formula	space group	theory	avg. NN distance at the Zn site (5 neighbors) [Å]
ordered ZnSe0.5Te0.5	No. 12	rev-vdW-DF2	2.728
ZnTi2P2Cl2	Cm	PBEsol	2.423